First-principles data

- Si: the Si(001) surface with 1 Sb, 1 Si and 3 H added, structure 96fa54: PBEsol energy from the start -0.03 eV